Computed values

Ba3Zn4Ga2 (C2/m, no. 12) was studied in r²SCAN, where its V/N equals 27.5 Å³/atom.

SrMgPdZn2 (Imm2) was studied in r²SCAN, where its density of states at the Fermi level equals 0.44 per eV per atom.